Co4Mn5Ni (space group P4/mmm) by DFT (PBEsol) (remark: doubtful) -> density of states within about 0.2 eV of the Fermi level 0.853 states/eV per atom